Compound & Symmetry & System & Functional & Surface energy [J/m²] \\
\hline
AlCoDy$_{4}$ & F-43m & (211) facet & r²SCAN & 1.27 \\
ZrSc$_{2}$ & C2/m & (001) facet & r²SCAN & 1.37 \\
SnAlAgSe$_{4}$ & I-4 & (100) facet & r2SCAN+rVV10 & 0.68 \\
ZnRuO4 & P2/c & (101) surface & r²SCAN & 0.67 \\